First-principles data

Within transition-state theory on r2SCAN+rVV10, the reaction [C5H12O2Si]H* + RuO4 → [C5H12O2Si]ORuO2(OH)* at a full inhibitor layer of trimethoxy(propyl)silane (bound by Si(nPr)(OMe)3 + H* → SiC5H13O2* + CH4O; 2.8 per nm²) on OH-terminated amorphous SiO2 (4.1 OH nm⁻²) (1.45 nm² cell, gas at 10 Pa) (remark: not checked against measurements; an unconfirmed saddle; one patch of a glass that a learned potential made; the slab has a lower form; with estimated vibrations) is found to have an E_a(from adsorbed state, 250 °C) in the Arrhenius rate law of 0.72 eV, a base-10 logarithm of the Arrhenius A factor for reaction from the adsorbed precursor state in s⁻¹ at 250 °C of 12.6, a log10 k_fwd (k_fwd in s⁻¹, adsorbed reactant) at 250 °C of 5.7, a log10(k_rev/s⁻¹) at 250 °C of -1.4 and a base-10 logarithm of the per-site forward rate in s⁻¹ at 250 °C, assuming no reverse reaction of -2.9.